DFT results

Crystal & Space group & Case & Functional & Shear stress [GPa] \\
\hline
C2H4S2 & Pna21 & +0.75% shear strain between [010] and [100] & r²SCAN+D3(BJ) & 0.015 \\